Calculated properties

According to DFT-LDA, polar orthorhombic (Pca21) Hf₀.₅Zr₀.₅O₂ with Ga on 6.25% of the cation sites and compensating vacancies on 1.56% of the O sites ((111)-oriented film at 0% epitaxial strain, biaxial, one Hf₁₅Zr₁₅Ga₂O₆₃ special quasirandom structure, uniform switching through the Pbcm phase, oxygen ions passing through the cation planes) (remark: not checked against measurements) has an activation barrier for ferroelectric switching of 138.4 meV per formula unit, an energy offset of the reversed-polarization state from the starting state, without dopant migration of 7.2 meV per formula unit and a Ps along c (ΔP/2) of 70.4 μC/cm2.

According to DFT-LDA, Al₀.₆₇Sc₀.₃₃N (wurtzite), Ga content 16.7% of cation sites ((0001) film, in-plane biaxial strain +3%, a single quasi-random Al₂₄Sc₁₆Ga₈N₄₈ configuration, best (lowest) unconstrained path found for reversing P in 48 f.u.) (remark: not checked against measurements) has an activation barrier for ferroelectric switching of 44.2 meV per formula unit.